{"compound": "Co1 La1", "space_group": "P63/mmc", "method": "HLE17", "remark": "doubtful: the run may have ended in a false, metastable or unconverged electronic or spin state", "DOS within ~0.2 eV of EF [states/eV per atom]": 1.288, "average Fermi velocity [10⁵ m/s]": 1.620, "spin polarisation near the Fermi level [%]": -63.91, "maximum site-projected spin moment [μ_B]": 0.899}
{"compound": "C1 S14", "space_group": "R-3m", "system": "external pressure of 0.5 GPa", "method": "rev-vdW-DF2", "directionally averaged hole effective mass (harmonic mean) [mₑ]": 2.833}
{"compound": "InSbS2", "space_group": "R3m", "system": "-0.75% biaxial strain in the (0001) plane", "method": "r²SCAN+rVV10", "cell parameter a [Å]": 3.871, "lattice parameter c [Å]": 23.49, "D_calc [g cm⁻³]": 4.913, "average nearest-neighbor distance [Å]": 2.765, "minimum distance from Sb to its nearest neighbors [Å]": 2.670, "longest Sb bond length in the first coordination shell [Å]": 2.857}
{"compound": "C9H11NO3", "space_group": "P1", "system": "at 2 GPa", "method": "rVV10", "longest N bond length in the first coordination shell [Å]": 1.030, "change in cell volume [%]": -9.114}
{"compound": "O7 Sr1 Ti2 Zr1", "space_group": "C2", "method": "optB88-vdW", "V/N [Å3/atom]": 15}
{"compound": "Ir4 Mg2 Si4 Sr1", "space_group": "I-42m", "method": "sX-LDA", "DOS within ~0.4 eV of EF [states/eV per atom]": 0.308}
{"compound": "Br1 Cd1 Cl2 Rb1", "space_group": "P4/mmm", "system": "uniaxially strained by -1% along [001]", "method": "r²SCAN+D3(BJ)", "directionally averaged hole effective mass (harmonic mean) [mₑ]": 0.523, "total energy per atom referenced to zero strain [meV/atom]": 0.665, "uniaxial stress (tension positive) [GPa]": -0.583}
{"compound": "C32H16O6", "space_group": "P21/c", "system": "external pressure of 1 GPa", "method": "r²SCAN+D3(BJ)", "computed minimum direct band gap [eV]": 0.852}